[r2SCAN+rVV10] freestanding Hf0.5Zr0.5O2 membrane with (210) faces and 12 cation layers, derived from the antipolar orthorhombic Pbca polymorph, indices defined for lattice constants 10.0, 5.2, 5.1 Å, hafnium and zirconium occupying alternate planes, nothing adsorbed (remark: not checked against measurements): E_surf (mean of both faces) = 1.97 J m-2, E − E(bulk monoclinic P21/c) = 397.5 meV per cation, bulk energy of the parent phase with respect to monoclinic P21/c bulk = 22.0 meV per cation, absolute difference in E_vac between the top and bottom surfaces = 0.19 eV
[PBEsol on r2SCAN+rVV10 geometries] m-HfO2 (-111) slab in vacuum (P21/c, 5 cation layers), 2 H2O adsorbed on each surface per 44 Å² cell (remark: the same calculation in r2SCAN+rVV10 missed its lab check): E_surf (mean of both faces, relative to the crystal and free H2O at 0 K) = 0.17 J m-2, binding energy per adsorbed H2O relative to the pristine film (negative for favorable binding) = -1.370 eV
[one-shot HSE06 on r2SCAN+rVV10 orbitals and geometries] unsupported ultrathin film of alpha-phase Al2O3 (corundum, R-3c) consisting of 8 cation layers parallel to (0001), HF adsorbed on both surfaces at 2 per 20 Å² each, indexed to lattice parameters 4.8, 4.8 and 13.0 Å (remark: not checked against measurements): E_surf (mean of both faces, relative to the crystal and free HF at 0 K) = -0.74 J m-2, energy with respect to the bulk α phase (corundum, R-3c) and gas-phase HF at 0 K = -113.2 meV per cation, binding energy per adsorbed HF relative to the pristine film (negative for favorable binding) = -1.516 eV
[LDA on r2SCAN+rVV10 geometries] unsupported (101) slab of rutile TiO2 (space group P42/mnm) containing 7 cation layers, uncovered surfaces (remark: not checked against measurements): E_surf (mean of both faces) = 1.39 J m-2, absolute difference in E_vac between the top and bottom surfaces = 0.01 eV
[rev-vdW-DF2] NbSi2 (space group P6422), (11-20) surface, outer planes as cut: NbSi2/Nb2Si2/Si2/NbSi2 at depths of 0.0/1.2/1.3/2.4 Å (remark: not checked against measurements): E_surf = 2.37 J m-2
[LDA on r2SCAN+rVV10 geometries] freestanding (110)-oriented tetragonal ZrO2 (P42/nmc) thin film with a thickness of 5 cation layers, indices based on a 3.6 × 3.6 × 5.2 Å unit cell, bare surfaces, symmetry preserved (remark: not checked against measurements; keeps its phase only while its symmetry is held): E_surf (mean of both faces) = 2.22 J m-2, E − E(bulk monoclinic P21/c) = 789.1 meV per cation, absolute difference in E_vac between the top and bottom surfaces = 0.00 eV
[rev-vdW-DF2] tetragonal Pt2Si (space group #139), (211)-oriented surface, outer planes as cut: Pt/Si/Pt/Pt at depths of 0.0/0.4/0.8/1.7 Å, axes: 4.0 × 4.0 × 6.0 Å (remark: not checked against measurements): E_surf = 2.01 J m-2
[PBEsol on r2SCAN+rVV10 geometries] freestanding 6-cation-layer (100) slab cleaved from bulk C2/m β-Ga2O3, 12.2 × 3.0 × 5.8 Å cell setting, +2% equibiaxial strain, adsorbate-free (remark: not checked against measurements): E_surf (mean of both faces, relative to the equally strained crystal) = 0.67 J m-2, energy relative to the bulk β (C2/m) phase without strain = 142.4 meV per cation, energy of the equally strained crystal that it was cut from relative to the bulk β (C2/m) phase without strain = 13.6 meV per cation, absolute difference in E_vac between the top and bottom surfaces = 0.00 eV
[optB88-vdW//rev-vdW-DF2] cubic NiSi2 (space group #225), (111)-oriented surface, outer planes as cut: Si/Ni/Si/Si at depths of 0.0/0.8/1.6/3.1 Å (remark: not checked against measurements; in this method the crystal is unstable against its neighbouring phases): E_surf = 1.10 J m-2
[one-shot HSE06 on r2SCAN+rVV10 orbitals and geometries] a free-standing (110) film of 10 cation layers cut from rock salt (Fm-3m) MgO, 2×2 cell, with 5 HF taken up on each face per 50 Å² cell (remark: not checked against measurements): E_surf (mean of both faces, relative to the crystal and free HF at 0 K) = -1.63 J m-2, energy relative to the bulk rock salt (Fm-3m) phase and free HF at 0 K = -251.8 meV per cation, binding energy per adsorbed HF relative to the pristine film (negative for favorable binding) = -2.499 eV
[optB88-vdW//rev-vdW-DF2] orthorhombic Rh2Si (space group #62), (101)-oriented surface, outer planes as cut: Si/Rh/Rh/Si at depths of 0.0/0.4/1.2/1.5 Å, axes: 5.5 × 3.9 × 7.4 Å (remark: not checked against measurements): E_surf (at mid-range chemical potentials) = 2.18 J m-2
[RPBE//rev-vdW-DF2] cubic NiAl (space group #221), (100)-oriented surface, outer planes as cut: Al/Ni/Al/Ni at depths of 0.0/1.4/2.9/4.3 Å (remark: not checked against measurements): E_surf (at mid-range chemical potentials) = 1.97 J m-2